{"compound": "monoclinic GeSi12C3", "space_group": "No. 8", "system": "B(C) center (site 1 of 3), 1 in every 6 substituted", "method": "PET-OMAD-S (machine-learned potential)", "substitution energy [eV]": -0.66}